{"compound": "niobium adatom on a free-standing trigonal-prismatic (2H) MoS₂ monolayer", "method": "rev-vdW-DF2", "stable charge state at midgap Fermi level [e]": 0.00}
{"compound": "aqueous cleavage of the Hf-O bond in Hf(OH)₃-OTi(OH)₃ (cluster model of doped or mixed HfO₂) by HF₂⁻", "system": "3 further explicit waters, etchant at 1 mol/L, a path on which the metal first binds the new group", "method": "LC-ωPBE-D3(BJ)/SMD//B3LYP-D4", "remark": "this method missed its lab check; includes the metal's uptake of water; the metal may hold too few waters; forms with a further bridge, which can be much lower, were left out", "Gibbs free energy of association of the separated reactants into the reactant complex at 25 °C [kJ/mol]": -56.3, "activation free energy from the separated reactants to the first transition state (Hf–F bond formation) at 25 °C [kJ/mol]": -12.3, "G_rel(TS2) at 25 °C (Hf–F bond making, isolated reactants = 0) [kJ/mol]": -55.9, "Gibbs energy ΔG of transition state 3 (involving 2 hydrogen transfers) at 25 °C referenced to the reactants at infinite separation [kJ/mol]": -71.6}
{"compound": "Sn-decorated Σ9 (221)[11̄0] symmetric tilt grain boundary in bcc Mo", "system": "1.12 solute atoms per nm²", "method": "RPBE", "remark": "the same calculation in r2SCAN missed its lab check", "segregation energy at the most stable site, relative to the most stable site in bulk Mo (negative = bound) [eV]": -1.17}
{"compound": "(0001) face of beta-Si₃N₄ carrying 6.0 NH₂ and 6.0 NH groups per square nanometer", "system": "etch step (*N)GeF3 + HF(g) → *NH + GeF4(g) (HF breaking the last Ge-N back bond; once the site has reacted with 2 HF; Ge in place of the reacting Si atom; the site also has a dative bond to *NH; the site also has a dative bond to *NH2), 1.50 nm² cell", "method": "rev-vdW-DF2//r²SCAN+rVV10", "remark": "r2SCAN+rVV10 missed its lab check on barriers; a higher saddle may lie on the way; other bonds change too; the reference surface relaxed to a lower form", "reaction barrier measured from the adsorbed initial state [eV]": 1.60, "ΔE‡ measured from the separated reactants [eV]": 0.93}
{"compound": "VSi2", "space_group": "P6222", "system": "randomly placed Si vacancies, 12.2 per 100 lattice sites, or 18% of the Si sites, begun with parallel moments", "method": "PBEsol", "remark": "the lattice partly rebuilt itself on relaxing; a cell changed shape, which a film might not allow", "density ρ [g/cm^3]": 4.52, "volume change relative to the perfect crystal with the same number of lattice sites (uncertainty at least 0.5 percentage points) [%]": -4.8}
{"compound": "hexagonal Ta₂AlC", "space_group": "P6₃/mmc, No. 194", "system": "Cd diffusing by the vacancy mechanism, on Al's site, paired with a vacancy of Al", "method": "optB86b-vdW on r²SCAN geometries", "remark": "not checked against measurements", "binding energy of the solute–vacancy pair (positive values mean binding) [eV]": -0.03}
{"compound": "gas-phase addition Nb((CH₃)₃CN)(N(CH₃)₂)3 + SiH₂Cl₂ → Nb(SiH₂ClNC(CH₃)₃)(N(CH₃)₂)3Cl", "method": "ωB97M-V//ωB97X-D3(BJ)", "transmission coefficient κ (Eckart tunneling, highest TS, 100 °C)": 1, "transmission coefficient κ (Eckart tunneling, highest TS, 200 °C)": 1, "transmission coefficient κ (Eckart tunneling, highest TS, 300 °C)": 1, "transmission coefficient κ (Eckart tunneling, highest TS, 400 °C)": 1}
{"compound": "RuO2", "space_group": "P42/mnm", "system": "B migration by the interstitial mechanism", "method": "r²SCAN+rVV10 on rescaled r²SCAN geometries", "remark": "not checked against measurements; run without spin, though r2SCAN would give the crystal moments", "diffusion barrier along [001] without ZPE correction [eV]": 1.37, "migration energy Em along [001] including r2SCAN ZPE [eV]": 1.33}
{"compound": "Ge-I", "system": "substitutional O dopant, at the measured lattice, charge -1, C2v symmetry, local vibrational mode: the highest of 2, an asymmetric Ge-O-Ge stretch", "method": "r2SCAN", "ν_harm(¹⁸O) − ν_harm(¹⁶O) for isotopic substitution of the defect O [cm⁻¹]": -33.9}
{"compound": "amorphous InGaO_x (In/Ga = 2/1)", "system": "O atom (bonded to 1 In and 2 Ga; 2.77 Å from the defect) at an O vacancy (charge +2; the missing O was bonded to 3 In and 1 Ga; nearest metals In at 2.4 Å, Ga at 2.5 Å, In at 2.5 Å, In at 2.6 Å and Ga at 3.3 Å)", "method": "r2SCAN", "remark": "not checked against measurements; a learned potential made the glass; includes a lasting rearrangement of the glass; without the cell's charged background, about 0.2 eV higher per unit of positive charge; with the core hole its sign may differ", "initial-state O 1s core-level shift (CLS) from the mean O binding energy in the defect-free film [eV]": -0.05, "O 1s binding energy shift in the initial-state approximation, relative to the same atom without the defect [eV]": 0.01}
{"compound": "clean rutile TiO₂(110)", "system": "N atom (in C6H18HfN3; bonded to 2 C and Hf) of reacted Hf(NMe2)4 (split into C6H18HfN3 (on O and Ti) and C2H6N (on Ti)), coverage 0.87 per nm²", "method": "r²SCAN ΔSCF on r²SCAN+rVV10 geometries", "remark": "not checked against measurements; other products may be lower", "N 1s XPS peak shift in binding energy, with N bonded to 2 C and one Hf in vapor-phase Hf(NMe2)4 set to zero [eV]": 0.84, "initial-state N 1s binding energy shift (vs. N bound to 2 C and Hf in gaseous TDMAH) [eV]": 1.95, "part of the N 1s core-level shift arising from screening of the core hole, referenced to N bonded to 2 C and Hf in tetrakis(dimethylamino)hafnium vapor [eV]": -1.11}
{"compound": "interstitial H near the interface of Al2O3 on In-terminated InAs(001)", "system": "7.1 Å into the InAs from interface 1, the upper cation-terminated (001) face of InAs against Al2O3, bonded to 1 As at charge +1, bonded to 1 In at charge -1, Fermi level at the VBM of InAs, against H2 molecules", "method": "HISS", "remark": "one site in one model; not checked against measurements", "formation energy, charge state +1 [eV]": 0.33, "formation energy, charge state 0 [eV]": 1.90}
{"compound": "AlEt3 adsorbed on α-cristobalite SiO2(101) with 4.9 F per nm²", "system": "coverage 0.61 per nm², intact", "method": "r²SCAN+rVV10", "Q_Bader(adsorbate), net [e]": 0.04, "vacuum level shift ΔE_vac due to adsorption [eV]": 0.16}
{"compound": "amorphous multicomponent oxide with In, Ga and Zn cations in a mole ratio of 3:1:1", "system": "Ga atom (neighbours O at 1.82, 1.83 and 1.84 Å; H at 1.59 Å; nearest metal In at 2.84 Å; 1.59 Å from the defect) at an O vacancy holding one H (charge +1; as H on metal; the missing O was bonded to 2 In, 1 Ga and 1 Zn; nearest metals Ga at 1.8 Å, Zn at 2.3 Å, In at 2.6 Å, In at 2.9 Å and In at 3.1 Å)", "method": "r²SCAN ΔSCF", "remark": "not checked against measurements; a learned potential made the glass; without the cell's charged background, about 0.2 eV higher per unit of positive charge", "core-electron binding energy shift ΔCEBE of Ga 2p from the Ga mean in the defect-free film [eV]": -0.15}
{"compound": "H at an interstitial site in amorphous In-Ga-Zn oxide (In:Ga:Zn = 5:1:6 at. ratio)", "system": "162-atom sample no. 1", "method": "HSE06 + transition-state theory with r²SCAN prefactors", "remark": "a learned potential made the glass; the activation energy is too high, to judge by measurements", "log10 of the diffusion prefactor in cm²/s (charge +1, 100 to 400 °C)": -0.9}
{"compound": "Ge on Ta's site in amorphous TaB2", "system": "mean over sites", "method": "r2SCAN", "remark": "not checked against measurements; a learned potential made the glass", "E_sub with μ_Ge and μ_Ta set to the bulk elements [eV]": 3.94}
{"compound": "post-reaction complex for the gas-phase ligand metathesis PtH₃F₃ + AlH₃ → PtH₄F₂ + AlH₂F", "system": "triplet", "method": "ωB97X-D3(BJ)", "F–Al bond length for the shorter additional bond between the two reactants [angstrom]": 1.77, "F-Al Mayer bond index for the shorter of the additional bonds between the reactant fragments": 0.72, "r(F-Al) for the longer additional inter-reactant bond [angstrom]": 1.79, "Mayer bond order of the longer additional F-Al bond between the two reactants": 0.69, "total Hirshfeld charge of the reactant 1 fragment [e]": -0.34, "fragment spin population of reactant 1": 0.80}
{"compound": "cleavage of the Si–O bond by H₃PO₄ in water for the Si(OH)₂F-OSiH₃ cluster model of SiO₂", "system": "2 further explicit waters, etchant at 1 mol/L, associative path", "method": "PBE0-D3(BJ)/SMD//B3LYP-D4", "remark": "this method missed its lab check; the change with temperature is unreliable", "log10 of the Eyring rate constant per bond (s⁻¹) at 80 °C and 1 M etchant": 3.6, "log10 of the Eyring rate constant per bond (s⁻¹) at 160 °C and 1 M etchant": 3.4}
{"compound": "amorphous Al2O3 with 7.2 F per nm²", "system": "C atom (bonded to H, 2 C and Mg; C-C 1.42 Å, C-Mg 2.36 Å; one of 5 alike) of intact adsorbed MgCp2, coverage 0.90 per nm²", "method": "HSE06 ΔSCF on r²SCAN+rVV10 geometries", "remark": "not checked against measurements; one small patch, and a learned potential made the glass; the surface is metastable, as it has a lower form; partly dissociated, with a bond stretched by over 18%; a bond of the surface opens", "C 1s CLS (zero at C attached to H, 2 C and Mg in gas-phase Mg(Cp)2) [eV]": 0.28}
{"compound": "added helium atom in amorphous Ta₄N₅", "system": "mean over cells, most stable site half filled in equilibrium with ideal He gas", "method": "r2SCAN", "remark": "not checked against measurements; a cell of the glass isn't fully settled; a learned potential made the glass", "decimal logarithm of the gas-phase pressure in bar at 25 °C": 18.7, "decimal logarithm of the gas-phase pressure in bar at 100 °C": 16.2, "decimal logarithm of the gas-phase pressure in bar at 400 °C": 11.6}
{"compound": "diamond cubic Si", "space_group": "Fd-3m", "system": "Au on Si's site next to interstitial Li, charge 0, C3v symmetry, atom: the defect's Li, with 9 Si and 1 Au as neighbours", "method": "r2SCAN", "remark": "the ground state's spin is unsure", "Einstein wavenumber ν̃_E in the stiffest direction with the remaining atoms held fixed [cm⁻¹]": 440, "ν̃_E (intermediate-stiffness axis, all other atoms fixed) [cm⁻¹]": 391, "ν̃_E (softest axis, all other atoms fixed) [cm⁻¹]": 390, "ωE (stiffest axis, all other atoms clamped, 64-site cell, 1 k-point) [cm⁻¹]": 438}
{"compound": "clean Ir(111)", "system": "ordered monolayer of the thiol C6H6S (R-SH → RS* + ½ H2, R = phenyl), 4.49 molecules per nm², 2 per cell", "method": "rev-vdW-DF2", "average number of molecule–surface bonds [per molecule]": 3, "mean d(S_mol–Ir_surf) [angstrom]": 2.51}
{"compound": "cubic VN", "space_group": "Fm3̄m, No. 225", "system": "in shear on (110) along [1-10], other stresses relaxed", "method": "r2SCAN", "remark": "in r2SCAN the structure is unstable, or nearly so, even before it's strained; run without spin, though a magnetic state lies lower at the highest stress", "shear stress (true) at 21% applied shear strain [GPa]": 29.7, "shear stress (true) at 24.5% applied shear strain [GPa]": 29.0, "shear stress (true) at 28% applied shear strain [GPa]": 26.6}
{"compound": "excess Mg atom in BPSG with B:P:Si = 3:2:14", "system": "charge 0, mean over cells", "method": "r2SCAN", "remark": "the glass is a bond-switching model", "q_Bader(Mg) at the starting point of migration [e]": 1.78, "total magnetic moment in the initial state of migration [μ_B]": 0.0, "Mg nearest-neighbor distance before migration [angstrom]": 1.89, "lattice strain energy of the amorphous network before the migration jump [eV]": 7.41}
{"compound": "homogeneous gas-phase protolytic reaction between SiH₂I₂ and (CH₃)₃CNH₂ producing SiH₂INHC(CH₃)₃ and HI", "method": "ωB97M-V//ωB97X-D3(BJ)", "remark": "this method missed its lab check on activation energies; the saddle lies below the separated products", "enthalpy of activation at 298 K (singlet pathway, from separated reactants) [kJ/mol]": -1.5}
{"compound": "hexagonal NbSi₂", "space_group": "P6₂22, No. 180", "system": "self-supporting film (orientation (101̄1), thickness 0.43 nm), 11 atomic layers, both faces Si-terminated and cut 0.67 Å above the next Si layer, 300 K, current along [1-210]", "method": "r2SCAN", "remark": "not checked against measurements; the relaxation wasn't fully converged; magnetic here, unlike the bulk, perhaps spuriously; functionals differ widely on its moments; very sensitive to the Fermi level", "ballistic-limit G/W [G₀/nm]": 1.00, "ballistic conductance per unit area [×10¹⁵ S/m²]": 0.181, "ballistic conductance per unit area relative to bulk": 0.505, "(σ/τ)/(σ/τ)_bulk at equal constant τ": 0.303, "relative contribution of the majority spin channel to the total ballistic conductance [%]": 40}
{"compound": "periclase (MgO)", "system": "C-on-O substitution, net spin 1 μB at charge +3 and 2 μB at charge +2, in a metastable form at charge +2", "method": "HSE06", "remark": "it has rearranged away from the named sites; one charge is never the lowest (negative U); a lower electronic state was found; from an extrapolated curve; such barriers missed their lab check, and real ones can be far lower", "classical electron-capture energy barrier from the crossing of the configuration-coordinate curves, initial charge +3 [eV]": 0.18}
{"compound": "bare wurtzite ZnO(10-10)", "system": "surface O atom (bonded to 3 Zn, and to Zr of the adsorbate; 0.3 Å above the adsorbate-free surface's top heavy atom) beside the adsorbed product of the step Zr(NMe2)4 → Zr(NMe2)3* + NMe2*, coverage 0.75 per nm²", "method": "HSE06 ΔSCF on r²SCAN+rVV10 geometries", "remark": "its lab check passed, but had no case like this; the product may have lower forms", "O 1s BE (vs. E_vac of the adsorbate-free surface, one-point calibration to experiment) [eV]": 535.71, "EB(O 1s) − EB(substrate O 1s) [eV]": 0.34}
{"compound": "hydroxylated m-HfO₂(001) surface with 7.6 nm⁻² of bridging OH", "system": "reaction O-H* + O-SiH(NMe2)2* → (O)2SiH(NMe2)* + HNMe2 (later ligand exchange; following O-H* + SiH(NMe2)3 → O-SiH(NMe2)2* + HNMe2; the grafted Si is bonded to one O of the surface), 1.06 nm² cell", "method": "r²SCAN+rVV10", "remark": "this method missed its lab check on barriers; a higher saddle may lie on the way; a lower path may exist; the path ends above the lowest product, and the step's own rise may be far lower", "overall barrier height including desorption, max(Ej − Ei) over all states i and later states j [eV]": 1.04}
{"compound": "a Si dangling bond (backed by three C) with added O near the interface of nitrided SiO2 on the polar faces of 4H-SiC", "system": "0.7 Å into the 4H-SiC from interface 1, the Si face, (0001), of 4H-SiC against nitrided SiO2", "method": "TASK", "remark": "one site in one model; one charge is only metastable; a lower structure may be missing; the passivant also bonds to other atoms; a nearby site is lower; a lower state of another sort isn't counted; the same calculation in HSE06 missed its lab check", "Et − Ev (+1/0), 4H-SiC [eV]": -1.25, "Et − Ev (+1/-1), 4H-SiC [eV]": -1.07}
{"compound": "thermal ALD of TiSi on Si-terminated TiSi(210) (axes b < c < a) from Ti(N(CH3)2)3Cp, then SiHCl3, then H2", "system": "doses: 10 Pa for 2 s then 100 Pa for 10 s then 100 Pa for 10 s, with 5 s purges", "method": "a mean-field microkinetic model on rev-vdW-DF2 (worse than guessing on published processes)", "remark": "this model missed its lab check; the model has no sink for the precursor's carbon, so any that stays limits growth; some by-products' volatility is assumed; no growth of TiSi, with solid TiC favoured; that may be false, as this functional puts deposition too far uphill", "net GPC (Si, 200 °C) [atoms/nm²]": 0.00, "net GPC (Ti, 200 °C) [atoms/nm²]": 0.00}
{"compound": "tetragonal W₂N", "space_group": "I4₁/amd, No. 141", "system": "self-supporting film (orientation (001), thickness 1.18 nm), 18 atomic layers, both faces W-terminated and cut 0.14 Å above the next N layer, 300 K, current along the more conductive in-plane <100> axis, by projection on atomic spheres", "method": "r2SCAN", "ballistic conductance projected onto layer 7 from the top (W), normalised to the total [%]": 8.8, "ballistic conductance projected onto layer 8 from the top (N), normalised to the total [%]": 1.1, "ballistic conductance projected onto layer 9 from the top (W), normalised to the total [%]": 7.0, "ballistic conductance projected onto layer 10 from the top (W), normalised to the total [%]": 7.0, "ballistic conductance projected onto layer 11 from the top (N), normalised to the total [%]": 1.1, "ballistic conductance projected onto layer 12 from the top (W), normalised to the total [%]": 8.8}